Calculated properties

| compound | case | method | calculated VBM–CBM gap [eV] | experiment |
|---|---|---|---|---|
| AlSb | at 0.5 gigapascals | HSE06+D3(BJ) | 1.9 | AlSb (F-43m) at ambient pressure: band gap = 1.63 eV (300 K) |